Simulation summary

[HSE06 on r2SCAN geometries] a-InGaZnO4 (cooling rate 270 K/ps), O atom (bonded to 1 In and 2 Ga; 3.24 Å from the defect) at interstitial H (charge -1; as a hydroxyl; nearest metals Ga at 2.3 Å, Ga at 2.8 Å, In at 3.3 Å, In at 3.3 Å and In at 3.6 Å) (remark: such values missed their lab check; a learned potential made the glass; metals trap two of the electrons, and in HSE06 such forms are almost never as stable as charge +1): ¹⁷O quadrupolar coupling constant C_Q = 6.65 MHz